compound & space group & system & functional & remark & result & experimental value \\
\hline
RuCoNi2Ge4 & Pm & +1.5% biaxial strain in the (001) plane & DFT-PBE & - & D(E) averaged from about 0.4 eV below to about 0.4 eV above E$_{F}$ 0.448 states/eV per atom & - \\
L10 CoPt & P4/mmm & - & PET-OMat-S (machine-learned potential) & - & Voigt–Reuss–Hill shear modulus 99.27 GPa; aggregate Young's modulus Y (VRH) 244.7 GPa; elastic stiffness coefficient c$_{11}$ 347.7 GPa; elastic stiffness coefficient c$_{12}$ 36.71 GPa; elastic stiffness coefficient c$_{13}$ 96.54 GPa; elastic stiffness coefficient c$_{33}$ 225.1 GPa & CoPt (phase not stated): Young's modulus 196.13 GPa (tempered after quenching, partly ordered) \\
CaCu5-type YCo$_{5}$ & - & biaxial ε$_{∥}$ = -0.5%, (0001) plane & SevenNet-l3i5 (machine-learned potential) & - & strain-induced change in total energy 0.446 meV per atom; mean in-plane stress σ$_{∥}$ (positive = tensile) -1.042 GPa & - \\
Sr$_{2}$TiNbO$_{6}$ & P4/mmm, tetragonal & under +3% shear between [110] and [001] & DFT-r2SCAN & - & average distance from each atom to its closest neighbor 2.130 angstrom; shortest Ti–neighbor distance in the first coordination shell 1.977 angstrom; longest center-to-vertex distance in the Ti coordination polyhedron 1.991 angstrom & - \\
WMo$_{2}$VS$_{8}$ & P3m1, trigonal & biaxial ε$_{∥}$ = -1.5%, (0001) plane & PBE+D3(BJ) & - & out-of-plane strain ε$_{⊥}$ for the (0001) orientation 0.526 % & - \\
Sc$_{3}$In$_{2}$Al$_{3}$N$_{8}$ & Cm, monoclinic & Cm ordering, 67% unlike pairs & HSEsol & - & calculated direct gap E$_{g}$,dir 3.230 eV & - \\
SrPbTi$_{2}$O$_{6}$ & Pmm2, orthorhombic & under +1.5% shear between [001] and [100] & MACE-MPA-0 (machine-learned potential) & - & strain-induced change in total energy 0.535 meV per atom; stress in shear 0.902 GPa & - \\
SrAg4SbBi & R3m & - & SCAN & doubtful: it includes the strain energy of another functional's geometry & ΔH$_{f}$ -0.29 eV/atom & - \\
WTiS2Te2 & P-6m2 & at 6 GPa & DFT-PBE & - & D(E) averaged from about 0.2 eV below to about 0.2 eV above E$_{F}$ 0.470 states/eV per atom; spin polarization near the Fermi level 26.45 %; largest on-site spin moment 0.419 μB & - \\
trigonal Te & P3121 & +2% biaxial strain in the (0001) plane & DFT (LDA) & - & strain-induced change in total energy 3.541 meV per atom; mean in-plane stress σ$_{∥}$ (positive = tensile) 0.880 GPa & - \\
CaIn2SbP & P63mc & - & MACE-MPA-0 (machine-learned potential) & - & elastic stiffness coefficient c$_{44}$ 21.60 GPa; isotropic Poisson ratio (VRH) 0.296; polycrystalline longitudinal sound velocity 3.743 km s⁻¹; aggregate shear-wave velocity V$_{S}$ 2.015 km s⁻¹; θ$_{D}$ from elastic constants 217.5 K & - \\
PbZnSe$_{2}$ & - & atomically thin sheet & PET-OMat-S+D3(BJ) (machine-learned potential) & - & lowest ω$_{opt}$(Γ) (< 0 if imaginary) 20.31 cm⁻¹ & - \\